According to r²SCAN, C1 Si2 Sn5 (space group No. 35) has a formation energy from the elements of 0.4 eV per atom.
According to SevenNet-l3i5 (machine-learned potential), As1 Cu1 Na2 (space group No. 63) (under uniaxial strain of +1% in the [001] direction) (remark: without LO-TO splitting) has a maximum zone-center phonon frequency (no LO-TO splitting) of 262 cm^-1.
According to PET-OMat-S (machine-learned potential), Ni6 Sc4 Ti1 V1 (space group No. 12) has a formation energy from the elements of -0.4 eV per atom.
At the GGA-PBEsol level, Cu2 Se1 Sn1 Te2 (space group No. 36) shows a ΘD (elastic) of 200.8 K.
At the optB86b-vdW+SOC level, Ni4N (space group Pm-3m) (-0.8% biaxial strain in the (001) plane) shows a net magnetic moment μ of 0.3 μB per atom.
At the HSE level, Rh1 W1 (space group No. 51) (remark: doubtful: differences from other cells or methods may come from unequal k-meshes, smearings or other settings) shows a lowest ω_opt(Γ) (< 0 if imaginary) of 31.52 cm^-1.
At the MS2 level, Sr2AlVO6 (space group Fm-3m) shows a formation energy from the elements of -3.0 eV per atom.
At the LDA (VWN) level, Al2 La1 Si2 Y1 (space group No. 164) (in the CaLaAl2Si2 lattice) shows a mean density of states in a window of roughly ±0.2 eV centred on EF of 0.310 states/eV per atom.
According to revTPSS, BaFe2C2 (space group I4/mmm) has a calculated bandgap of 0.0 eV.
At the MACE-MPA-0 (machine-learned potential) level, Nb5 Ni1 (space group No. 65) (biaxially strained by +2% in the (001) plane) shows a strain-induced change in total energy of 9.210 meV per atom and an avg. in-plane stress (+ = tension) of 4.241 GPa.
At the DFT-LDA level, Ru2Rh (space group C2/c) (on the lattice of Ru2Ni) shows a calculated bandgap of 0.0 eV.
At the DFT-LDA level, ordered CsBa0.5Sr0.5Cl3 (space group No. 83) shows an electron effective mass of 0.41 m_e.
At the PET-OMat-S (machine-learned potential) level, In2AlP2As (space group P3m1) (-0.5% biaxial strain in the (0001) plane) shows a strain-induced change in total energy of 0.522 meV per atom and an avg. in-plane stress (+ = tension) of -0.675 GPa.
At the GGA-PBEsol level, Co2 La1 Rh1 (space group No. 166) (remark: without LO-TO splitting) shows a maximum zone-center phonon frequency (no LO-TO splitting) of 244 cm^-1.
At the r²SCAN+D3(BJ) level, Ga2 N5 Sc1 Y2 (space group No. 160) shows an electron effective mass of 0.23 m_e.
At the GGA-PBEsol level, ordered SrAg3Al0.5Ga1.5 (space group No. 187) (remark: doubtful) shows a mean density of states in a window of roughly ±0.4 eV centred on EF of 0.432 states/eV per atom.